DFT results

compound & system & method & remark & result \\
\hline
the reaction 5 MoO2Cl2(g) + 11/2 SiH3CH3(g) → Mo5Si3(s) + 5/2 SiCl4(g) + 11/2 CO(g) + 33/2 H2(g) + 9/4 O2(g) & - & optB88-vdW//rev-vdW-DF2 & this method missed its lab check, putting depositions too far uphill & electronic reaction energy 16.94 eV; reaction free energy with each gas at 1 bar (200 °C) 6.25 eV; reaction free energy with each gas at 1 bar (300 °C) 4.44 eV; reaction free energy with each gas at 1 bar (400 °C) 2.59 eV \\
bare GaAs(110) & N atom (bonded to 2 C and Ta, and to Ga of the surface) of intact adsorbed Ta(NMe2)5, coverage 0.74 per nm² & r2SCAN ΔSCF on r2SCAN+rVV10 geometries & not checked against measurements & core-level N 1s binding-energy shift (relative to N bonded to 2 C and Ta in gaseous Ta(NMe2)5, a mean over 5 such atoms) 0.27 eV; initial-state part of the N 1s shift (relative to N bonded to 2 C and Ta in gaseous Ta(NMe2)5, a mean over 5 such atoms) 1.82 eV; final-state (screening) part of the N 1s shift (relative to N bonded to 2 C and Ta in gaseous Ta(NMe2)5, a mean over 5 such atoms) -1.55 eV \\
near-interface As vacancy at Al$_2$O$_3$ on As-terminated GaAs(001) & 9.4 Å into the GaAs from interface 1, the upper As-terminated (001) face of GaAs against Al2O3, at a site bonded to 4 Ga & DFT-HSE06 & one site in one model; this method missed its lab check & effective correlation energy U (charge +2) -0.40 eV; effective correlation energy U (charge +1) 1.04 eV; effective correlation energy U (charge 0) -0.10 eV \\
fluorinated ($\bar{1}$11) facet of m-ZrO$_2$ carrying 18.0 F per square nanometre & ligand transfer F* + Zn(C2H5)2 → C2H5* + ZnF(C2H5), which hands C2H5 to a top Zr atom (originally bonded to 5 F and 3 O), cell area 1.33 nm² & rev-vdW-DF2//r2SCAN+rVV10 & r2SCAN+rVV10 missed its lab check on barriers; the starting site has a lower form; the surface is metastable, as it has a lower form & activation barrier (from the adsorbed state) 0.88 eV; transition-state energy (relative to the separated reactants) 0.48 eV; reverse barrier (from the adsorbed products) 0.25 eV; overall barrier (largest rise from any state to a later one, desorption included) 1.39 eV \\